First-principles data

r2SCAN-L gives CdNbCu4 (F-43m, cubic) a density of states N(E) averaged over approximately EF ± 0.2 eV of 0.894 states/eV per atom.

HSE12s predicts that PdNi3Si4 (Amm2, orthorhombic) (+2% (100) biaxial strain) has a density of states N(E) averaged over approximately EF ± 0.2 eV of 0.196 states/eV per atom.